Calculated properties

Within RPBE//rev-vdW-DF2, the reaction Ru(C2H5)Cp(CO)2* → Ru(CH3CH)Cp(CO)2* + H* on Ru(0001) (remark: this method puts whole depositions too far uphill) is found to have a reaction energy (each species adsorbed separately) of -0.36 eV.
the splitting of surface-bound CH2N into surface-bound HCN and one hydrogen adatom on the (001) face of beta-Mo2N terminated by molybdenum and nitrogen was studied in r²SCAN+rVV10//rev-vdW-DF2 (remark: not checked against measurements), where its reaction energy (each species adsorbed separately) equals 0.03 eV.
Within optB88-vdW//rev-vdW-DF2, the decomposition of surface-bound SiH2OH to surface-bound SiH2 and OH on silicon-terminated tetragonal MoSi2(112) (remark: not checked against measurements) is found to have a reaction energy (each species adsorbed separately) of -0.36 eV.
Within optB88-vdW//r²SCAN+rVV10, the reaction pyridine → C5H5N(H)* (in which the surface's O-H bond parts, with what it took from the surface in brackets) on a-Ta2O5 slab with 4.7 surface OH per nm² (1.27 nm² periodic slab model) (remark: not checked against measurements; one patch of a glass that a learned potential made; the product isn't quite the equation's; the slab has a lower form) is found to have a reaction energy (from the separated reactants to the adsorbed products) of -1.30 eV.
The reaction Al-O + H2O → Al-OH + H-O of one molecule with one Al-O bond in amorphous Al2O3 network (at a typical 1.95 Å bond making Al–O–Al angles of 98° and 121°, target Al bonded to 5 O, leaving O to 3 Al) was studied in PBE0-D3(BJ) on r²SCAN+rVV10 geometries (remark: the same calculation in r2SCAN+rVV10 missed its lab check on reaction energies; a learned potential made the glass; other bonds change too; the search is unsure in glasses with a metal; includes a lasting rearrangement of the glass), where its reaction energy (from the free gas and the empty glass, negative if favourable) equals 0.87 eV.
The reaction BuNH2 → C4H10N* + H* (by N-H scission, with the H going to the surface's N; BuNH2 = butylamine) on clean (100)-oriented TiN surface (1.16 nm² periodic slab model) was studied in optB88-vdW//r²SCAN+rVV10 (remark: not checked against measurements), where its reaction energy (from the separated reactants to the adsorbed products) equals -0.30 eV.
The reaction Si-CH3 + H2O → Si-OH + CH4 of one molecule with one Si-CH3 bond in hydrogenated a-SiCN containing 39 atom % H (Si36N22C28H54 supercell) (a single 1.85 Å bond, picked for its low product energy, between the attacked Si (bound to 2 N, 2 C) and the leaving C (bound to 3 H, 1 Si, angles to the bond 108°, 110°, 114°)) was studied in PBE0-D3(BJ) on r²SCAN+rVV10 geometries (remark: the same calculation in r2SCAN+rVV10 missed its lab check on reaction energies; the glass is a bond-switching model), where its reaction energy (from the free gas and the empty glass, with the by-product removed to the gas, negative if favourable) equals -1.56 eV.
*MoOI2 → *MoI2 + *O over Mo(110) was studied in RPBE//rev-vdW-DF2 (remark: this method puts whole depositions too far uphill; a bond is so stretched that an adsorbate may be little more than its pieces), where its reaction energy (each species adsorbed separately) equals -0.61 eV.
CHC* -> CH* + C* at the Si-terminated tetragonal WSi2 (112) surface was studied in rev-vdW-DF2 (remark: not checked against measurements; the surface itself rearranges), where its reaction energy (each species adsorbed separately) equals 0.48 eV.
Within ωB97M-V//r²SCAN+rVV10, the reaction O-H* + TiCl4 → O-TiCl3* + HCl on a-HfO2 slab with 6.7 surface OH per nm² (1.19 nm² periodic slab model) (remark: not checked against measurements; one patch of a glass that a learned potential made) is found to have a reaction energy (from the separated reactants to the adsorbed products) of -1.89 eV, a reaction energy (from the separated reactants to the separated products) of -1.66 eV and a desorption energy of the gaseous product of 0.24 eV.
Within optB88-vdW//rev-vdW-DF2, the reaction N2H4* → 2 NH2* on Rh(111) precovered with 1.9 acac per nm² (1.57 nm² cell, acac: acetylacetonate) (remark: not checked against measurements) is found to have a reaction energy (each species adsorbed separately) of -0.92 eV.
Within RPBE//rev-vdW-DF2, the step CH3OH* + Cl* → CH3O* + HCl* on Ir(111) with a preadsorbed Cl coverage of 7.8 nm⁻² (periodic surface cell of 1.03 square nanometres) (remark: not checked against measurements; the layer rearranges into a higher form than its reference, and a lower one may exist; the search may have missed a lower arrangement of the layer) is found to have a reaction energy (each species adsorbed separately) of 0.51 eV.